Calculated properties

When Zr3VCo2 (space group Fmm2) is calculated with HSE, the theoretical energy gap is 0.00 eV.

When Sr₂InNbO₆ (strontium indium niobium oxide) (space group Fm3̄m, No. 225) is calculated with LDA (remark: doubtful: it includes the strain energy of another functional's geometry), the formation energy from the elements is -2.94 eV/atom.

When ordered Ta₀.₅Nb₀.₅PO₅ (space group Amm2, No. 38) is calculated with HSE, the electron effective mass is 1.99 m_0.

When Cd₂ZnSeTeS (space group Cc, No. 9) is calculated with PET-MAD-S 1.6 (machine-learned potential), the G_VRH is 18.24 GPa, the isotropic Young's modulus in the Voigt–Reuss–Hill (VRH) scheme is 48.88 GPa, the max. Γ phonon freq. (computed cell) is 291.3 cm⁻¹, the E_mix (ref. Cd₂ZnSeTe₂ and Cd₂ZnSeS₂, both Cmc21) is 11.02 meV/atom, the Hill-averaged Poisson ratio is 0.340 and the isotropic aggregate VP is 3.743 km/s.

We ran r²SCAN on SrGeSeO₆ (space group P312, No. 149) and found that its electron effective mass is 0.57 m_0.

We ran GGA-PBEsol on Na₂HgSiSe₄ (space group I4̄2m, No. 121) and found that its electron effective mass is 0.22 m_0.

We ran GGA-PBEsol on PbGe₃Si (space group Imm2, No. 44) (-3% strain applied along the [010] axis) and found that its density of states N(E) averaged over approximately EF ± 0.2 eV is 0.133 states/eV per atom, its energy difference ΔE with respect to the unstrained lattice is 4.826 meV/atom and its stress along the uniaxial loading direction (positive for tension) is -2.006 GPa.

We ran LDA on ordered BeS₀.₅Se₀.₅ (space group P4̄m2, No. 115) (pressure: 8 GPa) and found that its theoretical direct band gap is 2.280 eV.

We ran GGA-PBEsol on LuTaO₄ (lutetium tantalum oxide) (space group C2/m, No. 12) and found that its theoretical direct band gap is 4.177 eV.

When Si₂CGe (space group P3m1, No. 156) (under biaxial strain of +2.4% in the (0001) plane, other dimensions fixed) is calculated with HSE, the density of states N(E) averaged over approximately EF ± 0.2 eV is 0.107 states/eV per atom.

We ran r²SCAN on Ba2SiGeO6 (space group Fm-3m) (remark: without LO-TO splitting) and found that its highest phonon wavenumber at q = 0 (without LO–TO splitting) is 681 cm⁻¹.

We ran GGA-PBEsol on intermetallic MgPd₅ (space group Cmmm, No. 65) ((001) plane strained biaxially by +1.2%) and found that its volume per atom is 14.8 Å³ per atom.

We ran GGA-PBEsol on Cs₃Au₂I (cesium gold iodide) (space group Immm, No. 71) (-3% strain applied along the [001] axis) and found that its volume per atom is 48.5 Å³ per atom.

When Rb₄AuI₃ (rubidium gold iodide) (space group Cmmm, No. 65) (pressure: 2 GPa) is calculated with CHGNet 0.3.0 (machine-learned potential) (remark: doubtful: it relaxed to a cell whose proportions differ from the given one's by over 8%), the volume per atom is 44.4 Å³ per atom.

When intermetallic BaPdCuGa (space group R3m, No. 160) is calculated with HSE, the density of states N(E) averaged over approximately EF ± 0.2 eV is 0.542 states/eV per atom and the mean magnitude of the group velocity on the Fermi surface is 5.942 10⁵ m/s.

When Rb₂CdF₄ (rubidium cadmium fluoride) (space group I4/mmm, No. 139) is calculated with GGA-PBEsol, the orientationally averaged effective hole mass (harmonic average) is 0.973 m_0, the G_VRH is 16.50 GPa, the isotropic Young's modulus in the Voigt–Reuss–Hill (VRH) scheme is 43.68 GPa, the second-order elastic constant C11 is 78.80 GPa and the second-order elastic constant C12 is 17.64 GPa.